Computed values

defect chalcopyrite ZnAl2Se4
functional: r2SCAN
remark: doubtful
harmonic mean of the directional hole effective masses: 0.468 mₑ

ordered HfS1.5Se0.5 (P3m1), +3.38% [0001]/[11-20] shear strain
functional: PBE+D3(BJ)
harmonic mean of the directional hole effective masses: 0.304 mₑ
ΔE vs. the undeformed cell: 0.678 meV per atom
shear component of the stress tensor: 0.269 GPa

CdZnSe2 (P63mc), +3% biaxial strain in the (0001) plane, other dimensions held
functional: vdW-DF-C09
harmonic mean of the directional hole effective masses: 0.196 mₑ

RbOH (P21/m)
functional: PBEsol
remark: doubtful
harmonic mean of the directional hole effective masses: 1.871 mₑ

Cs2PtC2 (P-3m1), +1.5% uniaxial strain along [0001]
functional: PBE
remark: doubtful
harmonic mean of the directional hole effective masses: 0.450 mₑ

chalcopyrite-type ZnSnP2, biaxially strained by +2.4% in the (100) plane, cell otherwise fixed
functional: PBEsol
harmonic mean of the directional hole effective masses: 0.108 mₑ
ΔE vs. the undeformed cell: 12.07 meV per atom
average in-plane normal stress (+ tensile, − compressive): 3.537 GPa

GaAlN2 (P3m1), -0.5% biaxial strain in the (0001) plane
functional: PBE
harmonic mean of the directional hole effective masses: 0.700 mₑ
ΔE vs. the undeformed cell: 0.799 meV per atom
average in-plane normal stress (+ tensile, − compressive): -2.172 GPa

Cd4SSe2Te (Pm)
functional: r2SCAN
harmonic mean of the directional hole effective masses: 0.271 mₑ

LaLuSe3 (C2/m)
functional: r2SCAN
harmonic mean of the directional hole effective masses: 0.414 mₑ

Sr2HfZrO6 (Pmm2)
functional: LDA
remark: doubtful
harmonic mean of the directional hole effective masses: 1.381 mₑ

monoclinic HfO2, biaxially strained by -1.5% in the (100) plane, cell otherwise fixed
functional: PBE
remark: doubtful
harmonic mean of the directional hole effective masses: 2.571 mₑ

GaAl2Sb3 (I-4m2), [001] axis strained by +1%, remaining dimensions unchanged
functional: PBEsol
harmonic mean of the directional hole effective masses: 0.116 mₑ
ΔE vs. the undeformed cell: 0.689 meV per atom
uniaxial stress (+ tensile, − compressive): 0.795 GPa